Simulation summary

formula; space group; case; method; remark; result
Pb3Se4; #12; -; DFT (PBEsol); -; calculated band gap 0.00 eV
F7InLuSc; #38; -; r2SCAN meta-GGA; doubtful: the cell and its end members may not have kept one structure; energy of mixing from Sc2InF7 and Lu2InF7 in the Cmmm structure 7.928 meV/atom
Cu7Te; Fm-3m; -; PET-MAD-S 1.6 (machine-learned potential); -; volume 13.2 Å³ per atom
CdPb3S2Se2; #25; at the lattice parameters of MgPb3S2Se2; HSE06 hybrid DFT; -; calculated band gap 0.37 eV